r2SCAN run on TiRuIrIn (space group P42/mmc) finished: net spin moment = 0.00 μB per atom
r2SCAN run on Pb(BH4)2 (space group Pa-3, No. 205) finished: net spin moment = 0.00 μB per atom
r2SCAN+rVV10 run on lithium orthoniobate (space group Fmm2, No. 42) finished: highest Γ-point phonon frequency without LO–TO splitting = 702 cm⁻¹
r2SCAN run on Cu2Sb-type MnFeAs finished: ρ_calc = 7.02 g/cm^3, signed distance to the hull of all other phases (positive above) = 7 meV/atom, cohesive energy per atom = 3.88 eV atom⁻¹, DOS at EF = 0.04 per eV per atom
PBEsol run on Ti2NbO2N3 (space group Cmcm, No. 63) finished: E_form = -1.97 eV atom⁻¹
r2SCAN+rVV10 run on tin(II) bromide (space group Pnma, No. 62) finished: V/N = 30.8 Å^3/atom
r2SCAN run on Zr4CN3 (space group R-3m, No. 166) finished: net spin moment = 0.00 μB per atom
r2SCAN+rVV10 run on HgGaBSe4 (space group Pc, No. 7) finished: total (electronic + ionic) dielectric constant = 12.4
PBEsol run on YNi (space group Cmcm) finished: line resistivity at 8 nm linewidth and 300 K (square cross-section) = 22.1 micro-ohm cm
HSE06 run on Cu2SiS3 (space group Imm2, No. 44) finished: V/N = 17.8 Å^3/atom
r2SCAN+rVV10 run on TaNiTe5 (space group Cmcm, No. 63) finished: net spin moment = 0.00 μB per atom
phonons alone in r2SCAN, at 300 K run on Pt2SnSb (space group P-6m2, No. 187) finished: r2SCAN electron mean free path at room temperature = 8.9 nm
r2SCAN run on zirconium selenite (space group P-3, No. 147) finished: highest Γ-point phonon frequency without LO–TO splitting = 943 cm⁻¹, wavenumber of the most intense Raman band in the 700–1400 cm⁻¹ region = 714 cm⁻¹, differential Raman cross-section per unit volume of the most intense peak between 700 and 1400 cm⁻¹ = 623.3 10⁻⁹ per cm and steradian, differential Raman cross-section per unit volume summed over all non-LO lines between 700 and 1400 cm⁻¹ = 736.4 10⁻⁹ per cm and steradian, area of the most intense Raman band in the 700–1400 cm⁻¹ range as a percentage of the full-spectrum area = 41 %
r2SCAN+rVV10 run on RaGe2Br6 (space group R32, No. 155) finished: computed VBM–CBM gap = 1.02 eV
r2SCAN run on Sr2PdH6 (space group Fm-3m, No. 225) finished: V/N = 12.2 Å^3/atom
r2SCAN run on MgBeB4 (space group Cmmm, No. 65) finished: ρ_calc = 2.55 g/cm^3, signed distance to the hull of all other phases (positive above) = 63 meV/atom, cohesive energy per atom = 5.13 eV atom⁻¹, DOS at EF = 0.12 per eV per atom